DFT results

At the r²SCAN level, Rh3 Sn1 (#194) shows an unscreened Drude ħω_p of 4.10 eV, a minimum unscreened plasma energy over polarizations of 3.45 eV, an energy of the lowest-lying plasmon of 18.89 eV, a plasmonic FOM (−Re ε/Im ε) at 633 nm of 0.15, a solar absorptance of an opaque sample of 35 % and a T_vis of a 10 nm film of 15 %.
At the r²SCAN level, Hf4 Ru7 Si6 (#229) shows an unscreened Drude ħω_p of 1.29 eV, an energy of the lowest-lying plasmon of 21.05 eV, a solar absorptance of an opaque sample of 48 %, a T_vis of a 10 nm film of 13 % and an average imaginary part of the interband relative permittivity (800–2500 nm) of 29.
At the r²SCAN level, In1 Mg3 Pt2 (#227) shows an unscreened Drude ħω_p of 3.37 eV, an energy of the lowest-lying plasmon of 12.68 eV, a plasmonic FOM (−Re ε/Im ε) at 633 nm of 0.48, a solar absorptance of an opaque sample of 34 %, a T_vis of a 10 nm film of 24 % and an average imaginary part of the interband relative permittivity (800–2500 nm) of 46.
According to r²SCAN, Ga3 Ir1 Y1 (#11) has an unscreened Drude ħω_p of 4.31 eV, a minimum unscreened plasma energy over polarizations of 2.67 eV, an energy of the lowest-lying plasmon of 14.90 eV, a plasmonic FOM (−Re ε/Im ε) at 633 nm of 0.00, a solar absorptance of an opaque sample of 41 % and a T_vis of a 10 nm film of 25 %.
According to r²SCAN, Al2 Ca1 Mg1 Pd2 (#164) has an unscreened Drude ħω_p of 6.20 eV, a minimum unscreened plasma energy over polarizations of 4.39 eV, an energy of the lowest-lying plasmon of 2.68 eV, a width of the transparent region above the plasmon frequency of 0.00 eV, a plasmonic FOM (−Re ε/Im ε) at 633 nm of 1.1 and a solar absorptance of an opaque sample of 28 %.
According to r²SCAN, Ag1 Ca1 La1 Sn1 (#216) has an unscreened Drude ħω_p of 3.02 eV, an energy of the lowest-lying plasmon of 11.16 eV, a solar absorptance of an opaque sample of 48 %, a T_vis of a 10 nm film of 21 % and an average imaginary part of the interband relative permittivity (800–2500 nm) of 18.
According to r²SCAN, Co1 Mo1 P2 (#62) has an unscreened Drude ħω_p of 2.88 eV, a minimum unscreened plasma energy over polarizations of 2.31 eV, an energy of the lowest-lying plasmon of 22.56 eV, a solar absorptance of an opaque sample of 50 %, a T_vis of a 10 nm film of 23 % and a hyperbolic spectral bandwidth Δ(ħω) of 0.00 eV.
According to r²SCAN, Ge1 La1 Re4 Si1 (#38) has an unscreened Drude ħω_p of 3.06 eV, a minimum unscreened plasma energy over polarizations of 1.75 eV, an energy of the lowest-lying plasmon of 16.55 eV, a solar absorptance of an opaque sample of 53 %, a T_vis of a 10 nm film of 28 % and a hyperbolic spectral bandwidth Δ(ħω) of 0.00 eV.
According to r²SCAN, Ga3 La2 P1 Pt4 (#115) has an unscreened Drude ħω_p of 4.00 eV, a minimum unscreened plasma energy over polarizations of 1.72 eV, an energy of the lowest-lying plasmon of 12.56 eV, a plasmonic FOM (−Re ε/Im ε) at 633 nm of 0.33, a solar absorptance of an opaque sample of 41 % and a T_vis of a 10 nm film of 34 %.
According to r²SCAN, Ca2 Pd2 Sn1 (#15) has an unscreened Drude ħω_p of 3.44 eV, a minimum unscreened plasma energy over polarizations of 2.68 eV, an energy of the lowest-lying plasmon of 10.85 eV, a plasmonic FOM (−Re ε/Im ε) at 633 nm of 0.38, a solar absorptance of an opaque sample of 42 % and a T_vis of a 10 nm film of 35 %.
According to r²SCAN, Hf1 Ir6 Sc1 (#123) has an unscreened Drude ħω_p of 5.95 eV, an energy of the lowest-lying plasmon of 13.76 eV, a plasmonic FOM (−Re ε/Im ε) at 633 nm of 0.11, a solar absorptance of an opaque sample of 36 %, a T_vis of a 10 nm film of 20 % and a hyperbolic spectral bandwidth Δ(ħω) of 0.00 eV.
According to r²SCAN, Bi1 N1 Ti3 (#63) has an unscreened Drude ħω_p of 3.13 eV, a minimum unscreened plasma energy over polarizations of 2.28 eV, an energy of the lowest-lying plasmon of 16.46 eV, a solar absorptance of an opaque sample of 44 %, a T_vis of a 10 nm film of 27 % and a hyperbolic spectral bandwidth Δ(ħω) of 0.00 eV.
At the r²SCAN level, Ba4Bi3O11 (Amm2) shows an unscreened Drude ħω_p of 1.31 eV, a minimum unscreened plasma energy over polarizations of 0.30 eV, an energy of the lowest-lying plasmon of 0.68 eV, an interband absorption onset energy of 1.43 eV, a width of the transparent region above the plasmon frequency of 0.75 eV and a solar absorptance of an opaque sample of 82 %.
At the r²SCAN level, Ca1 Pt1 Zn1 (#62) shows an unscreened Drude ħω_p of 4.75 eV, a minimum unscreened plasma energy over polarizations of 4.29 eV, an energy of the lowest-lying plasmon of 6.98 eV, a plasmonic FOM (−Re ε/Im ε) at 633 nm of 0.01, a solar absorptance of an opaque sample of 41 % and a T_vis of a 10 nm film of 24 %.
At the r²SCAN level, Cd2 Hf1 In1 (#123) shows an unscreened Drude ħω_p of 4.75 eV, a minimum unscreened plasma energy over polarizations of 4.40 eV, an energy of the lowest-lying plasmon of 12.07 eV, a solar absorptance of an opaque sample of 45 %, a T_vis of a 10 nm film of 18 % and a hyperbolic spectral bandwidth Δ(ħω) of 0.00 eV.
At the r²SCAN level, In2 Sn1 (#139) shows an unscreened Drude ħω_p of 9.28 eV, a minimum unscreened plasma energy over polarizations of 8.92 eV, an energy of the lowest-lying plasmon of 11.69 eV, a plasmonic FOM (−Re ε/Im ε) at 633 nm of 2.2, a solar absorptance of an opaque sample of 11 % and a T_vis of a 10 nm film of 13 %.